Q: What does r2SCAN meta-GGA give for Ge4Pb3SiSn8 (space group Pm)?
A: The calculated band gap is 0.00 eV.

Task: estimate the HISS result for a (001) surface slab of NTh (about 13 Å thick).
Answer: calculated band gap 0.00 eV